According to PET-MAD-S 1.6+D3(BJ) (machine-learned potential), AgAlCd2S4 (space group I-42m) has an atomic volume of 22.8 Å³/atom.

According to GGA-PBEsol, InNiSe8Ti4 (space group F-43m) has a second-order elastic constant C44 of 34.26 GPa, a maximum local spin moment of 0.408 μB, a Voigt-Reuss-Hill Poisson ratio ν_VRH of 0.349, a longitudinal sound speed in the polycrystalline material of 4.716 km/s, a polycrystalline shear wave velocity of 2.274 km/s and an elastic Debye temperature θD of 275.9 K.

At the LDA level, SrMnSb2 (space group P4/nmm) (+1.5% biaxial strain in the (001) plane) shows a net magnetization of 0.00 μB per atom.

According to GGA-PBEsol, TaMoRu2Ni2Si6 (space group Cm) (+2% uniaxial strain along [001]) has a density of states within about 0.4 eV of the Fermi energy of 0.414 states/eV per atom, a strain energy per atom of 1.800 meV/atom and a stress along the uniaxial loading direction (positive for tension) of 1.916 GPa.